According to r²SCAN+rVV10, the nonpolar orthorhombic Pbcn polymorph of HfO<sub>2</sub> at an Cr cation fraction of 12.5% and a compensating O-vacancy site fraction of 3.12% (zero stress, one Hf<sub>28</sub>Cr<sub>4</sub>O<sub>62</sub> special quasirandom structure (SQS)) has a mean q<sub>B</sub>(Cr) of 1.87 e, a mean q<sub>B</sub>(Hf) of 2.73 e and a mean q<sub>B</sub>(O) of -1.35 e.